r2SCAN+rVV10 predicts that the (100) surface plane of tetragonal Pb4 Sn1 Te5 [I4/mmm, #139] (slab thickness = 9.1 Å) has an E_vac − E_CBM of 3.83 eV.
GGA-PBEsol predicts that the (11-20) surface plane of rhombohedral Al1 O6 Sc1 Y2 [R-3, #148] (slab thickness = 10.9 Å) has an E_vac − E_CBM of 2.27 eV.
DFT-LDA predicts that the (110) surface of AgBiF4 [I41md] (10.8 Å film) has an E_vac − E_CBM of 4.09 eV.
DFT-LDA predicts that the (001) surface plane of orthorhombic F5 K1 Zr1 [Immm, #71] (slab thickness = 13.7 Å) has an E_vac − E_CBM of 3.51 eV.
DFT-LDA predicts that a free-standing 2D crystal of monoclinic H3 Hg1 P1 [P21/m, #11] (1L) has an E_vac − E_CBM of 3.21 eV.
MS0 gives a sheet of Y2O2BrI [P4mm] (1 layer) (remark: doubtful) an E_vac − E_CBM of 2.37 eV.
HSE03 gives the (0001) surface plane of rhombohedral As2 Hg1 K2 Na2 [R-3m, #166] (slab thickness = 9.4 Å) an E_vac − E_CBM of 1.21 eV.
HSE06 hybrid DFT gives a (001) slab of Nb1 O4 Rh1 (thickness ≈ 13 Å, indices referred to the ordered cell) an E_vac − E_CBM of 5.11 eV.
mBEEF gives the (010) surface of Cu2GeS3 [Fdd2] (16.7 Å film) an E_vac − E_CBM of 4.75 eV.
r2SCAN+D3(BJ) gives a free-standing 2D crystal of orthorhombic Au1 Ga1 Te2 [Ibam, #72] (2-layer stack) an E_vac − E_CBM of 4.49 eV.
r2SCAN meta-GGA predicts that the (11-20) surface plane of rhombohedral ordered Ga0.5Al0.5P [R-3m, #166] (slab thickness = 5.8 Å) has an E_vac − E_CBM of 4.83 eV.
HSE12s gives the (10-10) surface plane of rhombohedral In1 Sb1 Se2 [R-3m, #166] (slab thickness = 12.0 Å) an E_vac − E_CBM of 4.19 eV.
rVV10 gives a free-standing 2D crystal of trigonal H2 S2 Sr1 [P-3m1, #164] (2-layer stack) an E_vac − E_CBM of 1.79 eV.
r2SCAN+D3(BJ)-ATM gives a free-standing 2D crystal of monoclinic Pt1 S1 Se3 Zr1 [Pm, #6] (2-layer stack) (remark: doubtful) an E_vac − E_CBM of 4.83 eV.
HSE06@PBE gives the (010) surface plane of monoclinic ordered Sn0.2Ge0.8Te [Cm, #8] (slab thickness = 8.4 Å) an E_vac − E_CBM of 3.81 eV.
r2SCAN+SOC gives the (001) surface plane of orthorhombic Ca1 Sn2 Te3 [Immm, #71] (slab thickness = 13.4 Å) an E_vac − E_CBM of 4.53 eV.
HSE06 hybrid DFT gives the (100) surface of CdZn2STe2 [Imm2] (12.6 Å film) an E_vac − E_CBM of 3.57 eV.
vdW-DF3-opt2 gives the (100) surface plane of tetragonal C1 Ge3 Si2 [I-4m2, #119] (5.5-Å-thick slab passivated with hydrogen) an E_vac − E_CBM of 3.87 eV.
optB86b-vdW predicts that the (11-20) surface plane of rhombohedral H1 Rb1 S1 [R3m, #160] (slab thickness = 15.5 Å) has an E_vac − E_CBM of 2.01 eV.
HSE06 hybrid DFT predicts that the (010) surface plane of orthorhombic Ga1 O2 Tl1 [Ima2, #46] (slab thickness = 8.0 Å) has an E_vac − E_CBM of 2.07 eV.
HSE06+D3 gives a free-standing 2D crystal of rhombohedral B1 Se1 [R3m, #160] (2-layer stack) an E_vac − E_CBM of 2.73 eV.
r2SCAN meta-GGA gives the (11-20) surface of Cs2K2HgSb2 [R-3m] (15.2 Å film) an E_vac − E_CBM of 2.00 eV.
HSE03 predicts that the (110) surface plane of chalcopyrite In0.5Ga0.5Sb (slab thickness = 6.7 Å) has an E_vac − E_CBM of 4.34 eV.
GGA-PBEsol gives the (10-11) surface plane of rhombohedral Lu1 O3 Y1 [R-3, #148] (slab thickness = 9.3 Å) an E_vac − E_CBM of 1.84 eV.
HSE06 hybrid DFT gives a free-standing 2D crystal of monoclinic Br1 Co1 Te1 [C2/m, #12] (1L) an E_vac − E_CBM of 4.06 eV.
r2SCAN+D3(BJ) gives a free-standing 2D crystal of rhombohedral Ca1 Mg1 P2 Se6 [R3, #146] (2-layer stack) an E_vac − E_CBM of 4.00 eV.
r2SCAN+SOC gives the (11-20) surface plane of trigonal C4 Hf1 Si2 Ta1 [P3m1, #156] (slab thickness = 6.5 Å) an E_vac − E_CBM of 3.23 eV.
HSE12 gives the (10-10) surface plane of hexagonal Cs1 I3 V1 [P63/mmc, #194] (slab thickness = 20.7 Å) (remark: not the ground state) an E_vac − E_CBM of 1.41 eV.
HSE12s predicts that the (100) surface plane of inverse trirutile WV2O6 (slab thickness = 4.6 Å) has an E_vac − E_CBM of 4.61 eV.
SCAN+rVV10 predicts that a free-standing 2D crystal of ordered W0.5Mo0.5S2 has an E_vac − E_CBM of 4.22 eV.
MGGAC gives a (001) film of SrCo4Ge6 (about 8 Å thick (on the ordered crystal's own axes)) an E_vac − E_CBM of 4.56 eV.
r2SCAN+D3(BJ) gives a free-standing 2D crystal of monoclinic Mo2 S5 Te1 W1 [Cm, #8] (2-layer stack) (remark: doubtful) an E_vac − E_CBM of 3.73 eV.